DFT results

rubidium platinum hydride Rb3PtH5 in P4/mbm, #127, Au at the Pt position (Au(Pt)), on 1 of 4 sublattice sites
functional: vdW-DF-cx
remark: doubtful: it includes the strain energy of another functional's geometry
energy of substitution: 2.4 eV

tin selenide Sn5Se7 in C2/m, #12, Bi at the Sn position (Bi(Sn)) (site 3 of 3), with 6.67% bismuth
functional: HSE06
density of states within about 0.4 eV of the Fermi energy: 0.210 states/eV per atom

TeSe2, two-dimensional structure
functional: PBEsol
electron affinity: 5.1 eV

NbFe2 intermetallic in Fd-3m, #227, neutral Nb on the Fe site (Nb(Fe)), in the iron-rich limit, using a cell of 24 atoms
functional: HSE06
remark: doubtful: it includes the strain energy of another functional's geometry
E_form: 0.3 eV

PoHgSe2 in C2/m, sheet, 2 layers
functional: revTPSS
ionization potential (IP): 4.8 eV

SrNiAl2 intermetallic in R3m, #160, (11-20) surface plane, slab thickness = 4.2 Å
functional: HSE06
work function φ: 3.5 eV

ordered Ge0.75Si0.25 in Pm, #6
functional: HSE06
calculated largest Eg near the Fermi energy: 0.892 eV
calculated HOMO-LUMO gap: 0.892 eV

Hf3TiS5Se3 in Cm, #8, two-dimensional structure, 2 layers thick
functional: HSEsol
remark: doubtful
electron affinity: 5.3 eV